- gaseous IrCl3, N2 bath gas at 100 Pa, reactant at 10 Pa: unimolecular rate theory on CCSD(T)//PBE0-D3(BJ) (remark: the same calculation in ωB97M-V missed its lab check on main-group rates; the vapour is mostly oligomers, which may decompose faster; faster routes may be missing; the program warned about an electronic state; spin-orbit coupling is treated only roughly) log10 of an upper bound on the summed one-step unimolecular decomposition rates via monomers in s⁻¹ at 100 °C -25.3, log10 of an upper bound on the summed one-step unimolecular decomposition rates via monomers in s⁻¹ at 200 °C -15.9, log10 of an upper bound on the summed one-step unimolecular decomposition rates via monomers in s⁻¹ at 300 °C -9.9, log10 of an upper bound on the summed one-step unimolecular decomposition rates via monomers in s⁻¹ at 400 °C -5.8, temperature at which an upper bound on the total one-step unimolecular decomposition rate by way of monomers reaches 0.01 s⁻¹ 590 °C